Within HSE06, Cs2RbK3At6 [Cm] is found to have a ΔE_mix vs. P-3m1 CsK2At3 and P-3m1 CsRb2At3 of 0.904 meV/atom.